[DFT-r2SCAN] Os2Si (Fm-3m, No. 225): E_f = 0.22 eV atom⁻¹
[DFT-PBEsol] TiSnF6 (C2, No. 5): bulk modulus = 15 GPa
[DFT-HSE06] LiMgSb (P4/nmm, No. 129): theoretical E_g^dir = 1.43 eV
[DFT-r2SCAN] Ta9Fe21Al10 (P4/nmm): E_f = -0.27 eV atom⁻¹